Computed values

- TaRe2MoP4 (P3m1): optB86b-vdW density of states within about 0.2 eV of the Fermi level 0.548 states/eV per atom
- Zr2N (P-31m): PBEsol resistivity from phonons at 300 K (in the basal plane) 124.5 μΩ cm, resistivity from phonons at 300 K (along c) 82.48 μΩ cm, electron-phonon coupling constant λ 0.640, electrons' mean free path at 300 K 2.105 nm
- RbKS5 (Cm): PBEsol density 2.244 g/cm³, mean distance to the nearest neighbour 2.396 Å, lattice constant a 9.105 Å, lattice constant b 8.684 Å, lattice constant c 6.363 Å, β of the conventional cell 123.1 °
- BaAu2P4 (Fddd): HSE06 lowest optical phonon at the zone centre (negative if imaginary) 20.03 cm⁻¹